{"formula": "Pd₂W", "sg": "Immm", "case": "(013) surface plane", "xc": "PBEsol", "surface energy γ [J m⁻²]": 2.57}
{"formula": "Bi₂Mg₂La", "sg": "P3̄m1", "case": "(112̄1) surface plane", "xc": "r2SCAN", "surface energy γ [J m⁻²]": 0.46}
{"formula": "Na5YO4", "sg": "Immm", "case": "(011) surface", "xc": "r2SCAN", "surface energy γ [J m⁻²]": 0.50}
{"formula": "GaCdSbTe", "sg": "Pca2₁", "case": "(110) surface plane", "xc": "r²SCAN+rVV10", "surface energy γ [J m⁻²]": 0.46}
{"formula": "Cr₂V₃B₆", "sg": "Cmmm", "case": "(010) surface plane, no spin", "xc": "PBEsol", "surface energy γ [J m⁻²]": 3.77}
{"formula": "Ta₂Ca₂O₇", "sg": "Fd3̄m", "case": "(211) surface plane", "xc": "r2SCAN", "surface energy γ [J m⁻²]": 1.79}
{"formula": "L12 YPd3", "sg": "Pm-3m", "case": "(100) surface", "xc": "r2SCAN", "surface energy γ [J m⁻²]": 1.68}
{"formula": "Ta₄Ba₃O₁₂", "sg": "Im3̄m", "case": "(211) surface plane", "xc": "PBEsol", "surface energy γ [J m⁻²]": 1.38}